Relaxed structures from a DFT study of these cases:
- an O vacancy with added F near the interface of Al2O3 on In0.5Ga0.5As(110)
- an O vacancy near the interface of Al2O3 on In0.5Ga0.5As(110)

They can include metastable forms and reference structures, such as a clean host or a free molecule. Learned potentials proposed many of the starting structures, and made any amorphous part.

A periodic cell (Al60As54FGa30H4In24O90, charge -1), relaxed in r2SCAN:
263
Lattice="11.849 0 0 0 12.4576 0 0.4713 -0.3127 30.4117" pbc="T T T"
As 1.665 4.099 0.178
As 1.656 8.202 0.187
As 7.358 8.243 0.186
As 1.657 12.413 0.304
As 7.819 4.131 0.429
Ga 3.112 6.159 0.5
Ga 9.078 1.898 0.623
Ga 8.917 6.45 0.654
Ga 8.951 10.005 0.695
Ga 2.764 10.273 0.79
As 7.754 12.266 0.802
Ga 2.784 2.074 0.872
H 8.57 12.273 2.077
In 0.24 4.111 2.376
In 0.298 8.201 2.427
In 6.148 4.15 2.502
In 6.079 8.197 2.473
In 0.194 12.341 2.486
As 10.501 2.011 2.616
As 4.487 2.1 2.629
As 4.461 6.146 2.593
As 10.454 6.185 2.563
As 4.429 10.246 2.598
As 10.467 10.224 2.619
In 5.874 12.381 2.693
Ga 9.035 2.004 4.642
As 1.721 4.106 4.589
As 7.696 4.092 4.626
Ga 9.068 6.173 4.637
As 1.766 8.208 4.615
As 7.664 8.228 4.587
Ga 9.029 10.299 4.643
As 1.754 12.388 4.621
Ga 3.093 2.042 4.694
Ga 3.153 6.144 4.665
Ga 3.096 10.297 4.679
As 7.637 12.386 4.667
In 0.155 -0.058 6.694
As 10.396 2.007 6.72
In 0.145 4.086 6.681
In 6.098 4.086 6.716
As 4.49 6.152 6.734
As 10.4 6.163 6.725
In 0.147 8.238 6.672
In 6.089 8.228 6.688
As 4.493 10.312 6.713
As 10.402 10.322 6.699
In 6.077 -0.055 6.771
As 4.475 2.022 6.756
As 1.746 -0.057 8.781
As 7.682 -0.053 8.835
Ga 3.101 2.03 8.826
Ga 9.051 2.019 8.812
As 1.727 4.096 8.784
As 7.683 4.088 8.812
Ga 3.101 6.168 8.775
Ga 9.049 6.167 8.809
As 1.736 8.247 8.761
As 7.689 8.243 8.772
Ga 3.111 10.319 8.757
Ga 9.046 10.328 8.77
As 4.487 6.162 10.817
In 6.085 8.233 10.847
As 4.509 10.322 10.783
As 10.395 10.332 10.833
In 6.068 -0.033 10.909
In 12.006 -0.048 10.869
As 4.464 2.027 10.907
As 10.397 2.026 10.9
In 6.084 4.089 10.897
In 12.011 4.088 10.896
As 10.41 6.168 10.892
In 12.006 8.255 10.86
Ga 3.186 10.323 12.849
Ga 8.95 10.356 12.843
As 1.79 -0.082 12.927
Ga 3.145 6.172 12.877
As 7.648 8.234 12.947
As 1.789 8.257 12.908
As 7.623 -0.008 13.008
Ga 3.145 2.011 13.022
Ga 9.016 2.036 12.983
As 1.791 4.095 12.96
As 7.64 4.114 13.014
Ga 9.033 6.176 12.968
In 11.881 -0.104 14.867
As 10.295 10.298 14.851
As 4.607 10.4 14.852
As 10.48 2.054 14.996
As 4.42 6.169 14.981
As 10.466 6.181 15.006
In 6.036 8.224 15.036
In 11.982 8.337 14.951
In 6.048 4.089 15.138
In 12.072 4.106 15.056
As 4.479 2.01 15.162
In 6.256 0.005 15.296
Ga 2.652 6.461 16.692
Ga 3.072 10.357 16.731
As 1.631 -0.068 16.921
Ga 8.932 10.287 16.91
Ga 2.814 2.059 17.026
As 7.96 3.844 16.998
Ga 9.062 6.035 17.032
As 1.445 8.516 17.144
As 7.606 8.077 17.154
Ga 9.639 1.776 17.345
As 1.528 4.283 17.328
As 7.822 -0.005 17.422
H 4.065 10.517 17.951
H 7.165 3.998 18.276
O 3.612 6.626 18.336
O 10.34 10.023 18.269
O 10.865 2.863 18.476
O 3.389 1.463 18.902
O 10.017 5.586 18.857
O 10.445 0.53 19.017
O 5.017 4.058 19.18
Al 11.37 4.477 19.165
Al 10.966 11.383 19.196
Al 2.085 0.158 19.298
Al 3.823 5.277 19.421
O 5.164 9.022 19.54
Al 3.871 7.838 19.587
Al 7.055 8.455 19.592
Al 9.756 9.123 19.707
O 8.057 9.891 19.662
O 0.771 11.206 19.732
O 8.781 7.681 19.851
Al 11.127 1.859 19.993
Al 4.018 2.68 20.012
O 6.252 11.564 20.05
O 2.794 4.088 20.242
Al 9.017 6.05 20.25
O 3.178 11.269 20.211
O 1.063 1.377 20.276
O 2.298 8.359 20.338
Al 4.838 10.607 20.295
Al 6.282 3.999 20.441
O 0.704 5.665 20.425
O 5.903 2.286 20.476
O 7.374 5.392 20.481
O 4.533 6.495 20.537
Al 1.861 10.101 20.516
O 11.313 8.565 20.623
O 10.067 10.775 20.745
Al 6.267 0.651 20.794
O 10.834 3.623 20.773
Al 8.082 11.208 20.757
Al 0.79 7.381 20.89
O 8.004 0.535 21.118
O 6.71 7.957 21.353
Al 1.734 4.634 21.557
Al 5.948 6.334 21.602
O 10.603 1.205 21.698
O 3.49 2.107 21.66
Al 1.796 1.798 21.811
O 9.806 5.971 21.892
O 5.597 4.513 21.994
Al 11.18 9.989 21.957
O 5.146 0.347 22.061
O 1.182 9.978 22.144
O 4.94 10.147 22.058
Al 8.942 1.435 22.257
Al 10.143 4.233 22.293
O 7.728 10.488 22.377
O 1.099 3.221 22.537
Al 6.431 9.249 22.52
O 8.652 3.174 22.65
O 2.692 5.441 22.743
O 0.592 7.102 22.691
O 1.342 0.522 22.981
Al 4.73 1.901 22.995
Al 10.66 7.191 22.996
Al 11.391 0.441 23.085
O 10.38 8.912 23.105
O 5.289 6.652 23.186
Al 4.692 11.537 23.226
O 11.013 11.247 23.313
Al 4.747 4.975 23.626
O 8.883 0.414 23.707
Al 1.932 9.606 23.709
O 11.087 4.429 23.755
O 2.903 8.153 23.821
O 6.364 1.894 23.854
Al 2.041 6.573 23.903
O 4.166 3.334 24
Al 7.901 11.359 23.955
Al 7.408 3.295 24.12
O 3.19 10.814 24.13
O 4.006 0.677 24.164
O 6.099 8.818 24.171
O 6.193 11.647 24.174
Al 0.402 3.029 24.319
O 11.088 1.604 24.371
Al 4.543 7.679 24.405
Al 2.266 0.589 24.503
O 6.38 4.619 24.645
Al 10.672 10 24.585
O 10.283 6.876 24.653
O 0.656 9.636 24.898
O 1.991 2.243 25.015
O 3.747 6.019 24.953
O 8.817 10.243 24.952
Al 9.386 1.261 25.232
Al 5.917 0.593 25.293
Al 11.278 5.432 25.279
O 8.584 2.831 25.362
O 1.021 6.369 25.389
F 8.636 5.264 25.462
Al 3.657 2.784 25.576
O 12.064 3.881 25.878
Al 6.502 8.616 25.895
Al 3.289 11.009 25.946
O 2.003 -0.226 26.025
O 7.651 0.392 25.965
Al 9.203 6.936 26.101
O 7.415 7.14 26.052
O 4.764 8.302 26.112
Al 6.879 5.358 26.242
O 4.979 1.797 26.338
O 4.884 11.504 26.318
O 10.739 10.303 26.363
O 3.02 3.998 26.745
Al 3.835 5.628 26.699
O 2.477 9.727 26.836
Al 0.617 9.924 26.761
Al 8.948 10.072 26.79
O 10.022 1.452 26.856
O 10.497 5.921 26.86
O 7.087 9.894 26.951
Al 8.89 3.057 27.146
O 5.432 5.538 27.144
Al 1.172 6.793 27.15
Al 1.338 3.669 27.232
O 9.383 8.341 27.264
O 2.899 6.974 27.45
O 7.649 4.297 27.523
Al 3.697 8.588 27.526
O 12.15 8.271 27.595
Al 7.864 0.321 27.734
Al 5.695 10.762 27.72
Al 1.709 0.323 27.792
O 0.904 1.985 27.802
O 0.835 5.231 28.027
O 0.459 11.464 27.955
O 9.05 11.47 27.975
Al 4.91 1.232 28.092
O 3.335 0.586 28.235
Al 11.037 1.89 28.205
O 6.222 -0.105 28.332
O 7.982 1.974 28.28
O 10.353 3.549 28.27
Al 10.933 5.22 28.391
O 4.673 9.617 28.519
Al 10.619 8.211 28.562
Al 10.691 11.477 28.772
Al 6.897 3.322 28.869
O 5.37 2.579 29.06
O 10.534 6.595 29.424
O 10.673 0.731 29.474
O 10.554 9.787 29.455
H 4.662 5.834 29.774

A periodic cell (Al60As54FGa30H4In24O90, charge -1), relaxed in r2SCAN:
263
Lattice="11.849 0 0 0 12.4576 0 0.4713 -0.3127 30.4117" pbc="T T T"
As 1.676 4.135 0.131
As 1.632 8.216 0.174
As 7.357 8.252 0.176
As 1.674 12.436 0.256
As 7.797 4.133 0.425
Ga 3.111 6.193 0.503
Ga 9.072 1.904 0.609
Ga 8.894 6.438 0.642
Ga 8.935 10.022 0.711
Ga 2.789 10.28 0.71
Ga 2.803 2.103 0.811
As 7.735 12.278 0.779
H 8.547 12.297 2.057
In 0.25 4.124 2.337
In 0.292 8.217 2.422
In 0.21 12.356 2.446
In 6.128 4.162 2.505
As 10.454 6.192 2.532
In 6.072 8.209 2.468
As 10.508 2.023 2.588
As 4.475 2.111 2.602
As 4.45 6.164 2.599
As 10.469 10.246 2.611
As 4.42 10.255 2.559
In 5.863 12.391 2.684
Ga 9.039 2.014 4.624
As 1.716 4.116 4.566
As 7.697 4.101 4.61
Ga 9.069 6.182 4.616
As 1.761 8.218 4.607
As 7.668 8.24 4.572
Ga 9.03 10.314 4.637
As 1.752 12.397 4.595
Ga 3.089 2.053 4.673
Ga 3.148 6.154 4.669
Ga 3.094 10.306 4.652
As 7.634 12.398 4.65
In 0.159 -0.05 6.678
As 4.474 2.03 6.734
As 10.397 2.014 6.704
In 0.146 4.093 6.667
In 6.101 4.092 6.708
As 4.492 6.159 6.731
As 10.401 6.17 6.704
In 0.146 8.246 6.67
In 6.091 8.236 6.677
As 4.493 10.32 6.687
As 10.402 10.332 6.69
In 6.078 -0.046 6.761
Ga 3.116 10.325 8.742
As 1.75 -0.051 8.764
As 7.683 -0.047 8.824
Ga 3.104 2.036 8.811
Ga 9.054 2.024 8.805
As 1.729 4.101 8.771
As 7.686 4.093 8.801
Ga 3.106 6.173 8.777
Ga 9.051 6.173 8.794
As 7.69 8.249 8.76
As 1.741 8.253 8.754
Ga 9.048 10.334 8.764
As 4.489 6.165 10.821
In 6.088 8.236 10.841
As 4.512 10.326 10.77
As 10.401 10.335 10.823
In 6.074 -0.03 10.905
In 12.013 -0.044 10.86
As 4.468 2.03 10.892
As 10.402 2.029 10.893
In 6.089 4.092 10.893
In 12.017 4.091 10.89
As 10.416 6.171 10.874
In 12.013 8.258 10.859
Ga 3.188 10.327 12.841
Ga 8.961 10.356 12.84
As 1.792 -0.079 12.92
Ga 3.148 6.172 12.889
As 7.658 8.235 12.935
As 1.792 8.259 12.909
As 7.633 -0.009 13
Ga 3.148 2.016 13.011
Ga 9.027 2.035 12.988
As 1.791 4.097 12.957
As 7.653 4.115 13.003
Ga 9.044 6.177 12.955
As 4.612 10.398 14.837
In 11.889 -0.104 14.873
As 10.301 10.296 14.854
As 10.487 2.053 15.011
As 4.431 6.17 14.992
As 10.474 6.18 14.993
In 6.044 8.226 15.024
In 11.99 8.334 14.963
As 4.493 2.017 15.139
In 0.236 4.104 15.07
In 6.067 4.093 15.132
In 6.257 0.006 15.285
Ga 2.677 6.446 16.728
Ga 3.091 10.339 16.73
As 1.667 -0.073 16.906
Ga 8.915 10.292 16.905
Ga 2.836 2.064 17.011
As 7.968 3.842 16.998
Ga 9.063 6.037 17.014
As 7.591 8.079 17.151
As 1.462 8.505 17.15
As 1.548 4.274 17.335
As 7.809 -0.002 17.416
Ga 9.665 1.758 17.376
H 4.083 10.48 17.949
H 7.145 4.035 18.251
O 10.33 10.042 18.264
O 3.623 6.622 18.392
O 10.89 2.89 18.486
O 10.033 5.61 18.816
O 3.422 1.463 18.883
O 10.471 0.557 18.978
O 5.068 4.074 19.244
Al 11.357 4.493 19.216
Al 10.954 11.399 19.2
Al 2.099 0.162 19.281
Al 3.863 5.279 19.474
Al 7.04 8.448 19.609
O 5.154 9.016 19.614
Al 3.876 7.82 19.656
Al 9.747 9.128 19.689
O 8.041 9.884 19.651
O 0.764 11.215 19.722
O 8.763 7.69 19.814
Al 11.152 1.885 19.996
Al 4.052 2.678 19.994
O 6.229 11.541 20.07
Al 9.043 6.069 20.211
O 3.171 11.262 20.23
O 1.098 1.39 20.251
O 2.818 4.088 20.258
O 0.708 5.666 20.412
O 2.291 8.352 20.368
Al 4.822 10.601 20.368
O 5.936 2.277 20.481
Al 6.345 3.981 20.503
O 7.411 5.394 20.498
Al 1.842 10.1 20.508
O 4.574 6.48 20.6
O 11.303 8.578 20.618
O 10.05 10.768 20.745
Al 6.295 0.64 20.784
O 10.799 3.646 20.806
Al 8.061 11.17 20.765
Al 0.766 7.377 20.893
O 8.033 0.476 21.054
O 6.732 7.957 21.398
Al 1.716 4.625 21.55
O 10.663 1.115 21.635
O 3.534 2.086 21.629
Al 6.006 6.321 21.661
Al 1.84 1.776 21.79
O 9.919 6.056 21.775
Al 11.163 9.977 21.956
O 5.233 0.368 22.106
O 5.727 4.491 22.104
O 1.167 9.98 22.14
O 4.945 10.174 22.145
Al 9.002 1.347 22.173
Al 9.967 4.302 22.334
O 7.708 10.485 22.404
O 8.66 3.016 22.471
O 1.14 3.191 22.516
Al 6.424 9.237 22.569
O 2.611 5.483 22.744
O 0.561 7.159 22.705
O 1.377 0.493 22.951
Al 4.769 1.956 22.962
Al 10.624 7.196 22.989
Al 11.437 0.425 23.052
O 10.362 8.916 23.133
O 5.295 6.639 23.233
O 11.016 11.245 23.312
Al 4.729 11.6 23.304
F 8.434 5.059 23.53
O 8.896 0.417 23.681
O 11.103 4.426 23.695
Al 4.812 4.968 23.734
Al 1.925 9.626 23.701
O 6.428 2.077 23.808
Al 1.952 6.609 23.877
O 2.887 8.162 23.884
O 4.138 3.351 23.984
Al 7.531 3.563 23.975
Al 7.917 11.379 23.955
O 4.023 0.732 24.139
O 3.143 10.878 24.131
O 6.113 8.798 24.227
O 11.101 1.613 24.302
Al 0.422 3.02 24.25
O 6.235 11.765 24.259
Al 2.295 0.526 24.483
Al 4.518 7.644 24.453
O 10.193 6.814 24.648
Al 10.674 10.023 24.587
O 6.309 4.601 24.849
O 0.655 9.646 24.902
O 1.98 2.189 24.996
O 3.763 5.984 25.003
O 8.812 10.262 24.967
Al 9.414 1.379 25.15
Al 6.13 0.879 25.159
Al 11.227 5.357 25.232
O 8.684 3.018 25.294
O 0.941 6.376 25.38
Al 3.634 2.734 25.537
O 12.062 3.848 25.826
O 7.739 0.56 25.933
Al 6.531 8.508 25.925
O 1.981 -0.254 26.029
O 7.469 6.95 26.023
Al 3.231 10.949 25.97
Al 9.231 7.005 26.125
O 4.81 8.174 26.182
O 5.022 1.788 26.291
Al 6.691 5.324 26.412
O 10.731 10.272 26.372
O 4.825 11.242 26.356
O 2.997 3.953 26.734
Al 3.787 5.587 26.744
O 10.155 5.618 26.727
O 10.047 1.511 26.793
Al 0.606 9.903 26.765
Al 8.945 10.077 26.788
O 2.45 9.647 26.861
O 7.115 9.784 26.985
Al 8.926 3.079 27.105
Al 1.167 6.8 27.125
Al 1.305 3.646 27.197
O 9.384 8.332 27.277
O 5.331 5.537 27.384
O 7.67 4.313 27.491
O 2.867 6.946 27.471
O 12.094 8.233 27.574
Al 3.711 8.547 27.566
Al 7.878 0.346 27.695
Al 5.697 10.672 27.734
Al 1.708 0.314 27.787
O 0.896 1.973 27.798
O 0.719 5.244 27.923
O 9.048 11.486 27.938
Al 4.937 1.189 28.029
O 0.455 11.443 27.951
O 6.244 -0.145 28.247
O 3.346 0.593 28.177
Al 11.029 1.874 28.186
O 8.01 1.992 28.251
O 10.341 3.512 28.314
Al 10.832 5.193 28.312
Al 10.61 8.225 28.598
O 4.693 9.534 28.604
Al 10.685 11.476 28.757
Al 6.913 3.301 28.858
O 5.398 2.529 29.014
O 10.48 6.576 29.333
O 10.658 0.717 29.449
O 10.538 9.798 29.454
H 4.687 5.899 29.814

A periodic cell (Al60As54FGa30H4In24O90, charge -1), relaxed in HSE06:
263
Lattice="11.849 0 0 0 12.4576 0 0.4713 -0.3127 30.4117" pbc="T T T"
As 1.667 4.143 0.156
As 1.63 8.216 0.197
As 7.357 8.253 0.191
As 1.665 12.442 0.273
As 7.791 4.127 0.427
Ga 3.112 6.194 0.521
Ga 9.073 1.908 0.612
Ga 8.895 6.437 0.643
Ga 8.945 10.018 0.715
Ga 2.79 2.108 0.84
Ga 2.772 10.286 0.753
As 7.756 12.276 0.815
H 8.583 12.292 2.087
In 0.249 4.127 2.358
In 0.291 8.215 2.439
In 6.131 4.162 2.513
As 10.455 6.192 2.539
In 6.078 8.212 2.481
In 0.207 12.362 2.461
As 10.51 2.027 2.594
As 4.482 2.112 2.616
As 4.462 6.166 2.612
As 10.478 10.248 2.618
As 4.428 10.258 2.579
In 5.866 12.394 2.692
Ga 9.039 2.016 4.63
As 1.714 4.118 4.581
As 7.693 4.103 4.617
Ga 9.067 6.185 4.622
As 1.76 8.218 4.619
As 7.665 8.244 4.584
Ga 9.031 10.317 4.642
As 1.748 12.399 4.606
Ga 3.09 2.054 4.686
Ga 3.15 6.155 4.68
Ga 3.095 10.308 4.667
As 7.631 12.401 4.657
In 0.159 -0.047 6.687
As 4.48 2.032 6.745
As 10.401 2.016 6.71
In 0.146 4.096 6.678
In 6.1 4.094 6.713
As 4.499 6.162 6.74
As 10.405 6.173 6.71
In 0.146 8.249 6.677
In 6.091 8.24 6.687
As 4.499 10.323 6.7
As 10.407 10.335 6.697
In 6.08 -0.044 6.768
As 1.745 -0.048 8.772
As 7.679 -0.043 8.831
Ga 3.104 2.038 8.819
Ga 9.054 2.027 8.81
As 1.725 4.104 8.778
As 7.682 4.096 8.803
Ga 3.105 6.176 8.784
Ga 9.05 6.177 8.799
As 1.737 8.256 8.759
As 7.685 8.252 8.768
Ga 3.115 10.329 8.751
Ga 9.047 10.337 8.77
As 4.492 6.171 10.826
In 6.085 8.242 10.847
As 4.514 10.332 10.779
As 10.404 10.34 10.829
In 6.071 -0.025 10.909
In 12.012 -0.04 10.867
As 4.469 2.035 10.9
As 10.406 2.033 10.897
In 6.086 4.097 10.891
In 12.015 4.096 10.894
As 10.42 6.176 10.877
In 12.01 8.263 10.86
Ga 3.183 10.336 12.849
Ga 8.958 10.362 12.843
As 1.78 -0.071 12.929
Ga 3.144 6.181 12.893
As 7.652 8.241 12.939
As 1.784 8.267 12.909
As 7.627 -0.003 13.003
Ga 3.143 2.021 13.018
Ga 9.025 2.041 12.989
As 1.784 4.104 12.961
As 7.649 4.121 12.996
Ga 9.041 6.184 12.955
As 4.62 10.407 14.84
In 11.882 -0.096 14.886
As 10.3 10.306 14.859
As 10.486 2.064 15.015
As 4.432 6.177 14.994
As 10.468 6.189 14.996
In 6.041 8.233 15.027
In 11.982 8.341 14.957
As 4.491 2.027 15.143
In 6.062 4.101 15.115
In 12.077 4.116 15.068
In 6.252 0.019 15.284
Ga 2.671 6.449 16.729
Ga 3.091 10.339 16.728
As 1.676 -0.066 16.9
Ga 8.909 10.306 16.91
Ga 2.83 2.078 17.017
As 7.942 3.86 16.988
Ga 9.044 6.051 17.014
As 1.454 8.512 17.139
As 7.582 8.1 17.157
As 1.529 4.281 17.335
As 7.801 0.015 17.414
Ga 9.644 1.777 17.37
H 4.075 10.476 17.96
H 7.096 4.058 18.225
O 10.311 10.055 18.276
O 3.605 6.631 18.398
O 10.859 2.902 18.493
O 10.001 5.619 18.82
O 3.4 1.481 18.888
O 10.463 0.567 18.977
Al 11.324 4.503 19.221
Al 10.935 11.41 19.211
Al 2.078 0.172 19.281
O 5.042 4.086 19.255
Al 3.84 5.292 19.482
Al 7.019 8.464 19.614
O 5.131 9.029 19.622
Al 3.854 7.833 19.657
Al 9.724 9.146 19.698
O 8.019 9.899 19.661
O 0.746 11.225 19.721
O 8.742 7.707 19.819
Al 11.136 1.895 19.993
Al 4.026 2.694 20
O 6.207 11.558 20.076
Al 9.015 6.085 20.213
O 3.15 11.268 20.227
O 1.08 1.399 20.254
O 2.792 4.104 20.26
O 0.681 5.683 20.409
O 2.267 8.362 20.362
Al 4.802 10.615 20.372
O 5.915 2.294 20.486
Al 6.317 3.998 20.512
O 7.385 5.408 20.497
Al 1.821 10.108 20.503
O 4.551 6.495 20.601
O 11.281 8.592 20.623
Al 6.274 0.658 20.787
O 10.78 3.659 20.807
O 10.03 10.777 20.752
Al 8.033 11.184 20.771
Al 0.742 7.391 20.893
O 8.01 0.488 21.061
O 6.707 7.973 21.4
Al 1.685 4.641 21.545
O 10.643 1.13 21.633
O 3.512 2.103 21.632
Al 5.982 6.336 21.658
Al 1.82 1.792 21.789
O 9.893 6.068 21.775
Al 11.149 9.986 21.958
O 5.211 0.387 22.107
O 5.713 4.511 22.109
O 1.152 9.988 22.138
O 4.928 10.194 22.149
Al 8.986 1.361 22.173
Al 9.95 4.314 22.332
O 7.684 10.5 22.41
O 8.647 3.026 22.473
O 1.118 3.205 22.51
Al 6.402 9.253 22.57
O 2.567 5.503 22.738
O 0.534 7.179 22.701
Al 11.416 0.441 23.049
O 1.355 0.514 22.953
Al 4.75 1.971 22.96
Al 10.602 7.21 22.986
O 10.349 8.931 23.141
O 5.274 6.65 23.231
O 11.007 11.26 23.308
Al 4.712 11.62 23.305
F 8.418 5.063 23.529
O 8.884 0.431 23.679
O 11.087 4.44 23.688
Al 4.815 4.979 23.744
Al 1.907 9.644 23.7
O 6.41 2.094 23.805
Al 1.921 6.629 23.866
O 2.863 8.175 23.886
O 4.128 3.368 23.981
Al 7.518 3.573 23.975
Al 7.9 11.398 23.957
O 4.003 0.749 24.135
O 3.122 10.898 24.127
Al 0.403 3.034 24.239
O 6.096 8.801 24.223
O 11.081 1.63 24.296
O 6.219 11.786 24.256
Al 4.494 7.65 24.448
Al 2.277 0.544 24.479
O 10.173 6.822 24.643
Al 10.663 10.044 24.587
O 6.302 4.611 24.853
O 0.64 9.671 24.902
O 1.964 2.207 24.991
O 3.752 5.991 24.996
O 8.807 10.29 24.964
Al 9.396 1.397 25.143
Al 6.113 0.898 25.152
Al 11.212 5.371 25.223
O 8.665 3.029 25.295
O 0.921 6.39 25.373
Al 3.618 2.746 25.529
O 12.047 3.862 25.812
O 7.722 0.577 25.924
Al 6.511 8.506 25.919
O 1.966 -0.235 26.024
O 7.454 6.953 26.026
Al 3.21 10.966 25.965
Al 9.215 7.011 26.119
O 4.792 8.176 26.17
O 4.997 1.793 26.284
O 4.806 11.245 26.343
Al 6.674 5.328 26.419
O 10.717 10.276 26.374
O 2.982 3.964 26.725
Al 3.771 5.6 26.735
O 10.141 5.628 26.716
O 10.028 1.522 26.784
Al 0.592 9.913 26.764
Al 8.931 10.082 26.78
O 2.433 9.661 26.854
O 7.102 9.785 26.968
Al 8.907 3.081 27.105
Al 1.15 6.808 27.118
Al 1.289 3.655 27.177
O 9.369 8.338 27.266
O 5.31 5.544 27.379
O 7.647 4.309 27.495
O 2.85 6.959 27.46
Al 3.696 8.56 27.55
O 12.082 8.241 27.57
Al 7.861 0.351 27.681
Al 5.682 10.674 27.712
Al 1.693 0.327 27.78
O 0.879 1.987 27.792
O 0.706 5.249 27.911
O 0.441 11.456 27.944
O 9.029 11.492 27.927
Al 4.917 1.186 28.018
O 6.229 -0.146 28.228
O 3.328 0.591 28.179
Al 11.012 1.884 28.175
O 8.002 1.99 28.251
O 10.324 3.522 28.303
Al 10.82 5.201 28.297
Al 10.593 8.231 28.586
O 4.687 9.534 28.58
Al 10.668 11.483 28.741
Al 6.903 3.291 28.861
O 5.392 2.518 29.003
O 10.467 6.581 29.319
O 10.641 0.725 29.434
O 10.521 9.806 29.44
H 4.689 5.899 29.824
